Calculated properties

Li2MgZrSe4 (space group P2/m, no. 10) / PBEsol / mean interatomic distance between lithium and its 6 nearest neighbouring atoms: 2.733 Å